Simulation summary

We ran r²SCAN on Ta<sub>9</sub>O<sub>21</sub>(AsO<sub>4</sub>) (I-4) and found that its bulk modulus B<sub>0</sub> is 190 GPa.
We ran r²SCAN on CeIrSn (P-62m) and found that its bulk modulus B<sub>0</sub> is 124 GPa.
We ran r2SCAN+rVV10 on La4RuSe2S (P2/m) and found that its bulk modulus B<sub>0</sub> is 69 GPa.
When Ti<sub>4</sub>Co<sub>7</sub>Ge<sub>6</sub> (Im-3m) is calculated with r²SCAN, the bulk modulus B<sub>0</sub> is 174 GPa.
We ran r2SCAN+rVV10 on BaFeB (P4/nmm) and found that its bulk modulus B<sub>0</sub> is 38 GPa.
When Hf4FeCo3 (I4/mmm) is calculated with r²SCAN, the bulk modulus B<sub>0</sub> is 154 GPa.
We ran r²SCAN on LaYW<sub>2</sub>C<sub>3</sub> (Cm) and found that its bulk modulus B<sub>0</sub> is 159 GPa.
We ran r²SCAN on LaBO<sub>3</sub> (P-1) and found that its bulk modulus B<sub>0</sub> is 98 GPa.
When CaCl2 (Pbcn) is calculated with r2SCAN+rVV10, the bulk modulus B<sub>0</sub> is 34 GPa.
We ran r²SCAN on BaTa<sub>4</sub>O<sub>11</sub> (R32) and found that its bulk modulus B<sub>0</sub> is 189 GPa.
We ran r2SCAN+rVV10 on Y<sub>2</sub>S<sub>3</sub> (R-3c) and found that its bulk modulus B<sub>0</sub> is 78 GPa.
When CuInSnSe<sub>4</sub> (I-4) is calculated with r2SCAN+rVV10, the bulk modulus B<sub>0</sub> is 37 GPa.
When Fe<sub>7</sub>Co (Immm) is calculated with r²SCAN, the bulk modulus B<sub>0</sub> is 181 GPa.
When Y2NiAuAl4 (Amm2) is calculated with r²SCAN, the bulk modulus B<sub>0</sub> is 97 GPa.
We ran r2SCAN+U on Fe<sub>2</sub>Ti<sub>3</sub>Nb(PO<sub>4</sub>)<sub>6</sub> (P1) and found that its bulk modulus B<sub>0</sub> is 137 GPa.
When Er<sub>2</sub>CdGe<sub>2</sub> (P4/mbm) is calculated with r²SCAN, the bulk modulus B<sub>0</sub> is 84 GPa.